| compound | system | method | remark | ¹⁷O QCC (C_Q) [MHz] |
|---|---|---|---|---|
| amorphous InGaZnO4 of low density (5.24 g/cm³) | O atom (bonded to 3 In and 1 Ga; to 2 In and 1 Ga without the defect; 2.66 Å from the defect) at an O vacancy holding two H (charge +2; as one H on metal and a hydroxyl; the missing O was bonded to 2 In and 1 Ga; nearest metals Ga at 1.8 Å, In at 2.3 Å, In at 2.4 Å, Ga at 3.2 Å and In at 3.4 Å) | LAK on r2SCAN geometries | such values missed their lab check; a learned potential made the glass; the sign means little, as η is near 1 | 2.54 |